First-principles data

Calculations on detachment of acac from BH in BHOC(CH3)(CHC(CH3)(O))* on Pt(111), with both fragments remaining adsorbed (acac: acetylacetonate) with RPBE//rev-vdW-DF2 yield an activation energy from the adsorbed reactant of 1.02 eV.